First-principles data

Crystal & Space group & Functional & Result \\
\hline
SSeTe2Zn4 & I-4 & SevenNet-l3i5 (machine-learned potential) & elastic constant C44 28.88 GPa; Poisson's ratio (Hill) 0.334; speed of sound (longitudinal, polycrystalline) 3.952 km/s; transverse sound velocity v_t of the polycrystalline aggregate 1.972 km/s; Debye temperature Θ_D from the average sound velocity 223.9 K \\
AgNaIn2Te4 & I-42m & HSE & computed smallest direct gap 1.046 eV; median energy of optical excitations 4.615 eV \\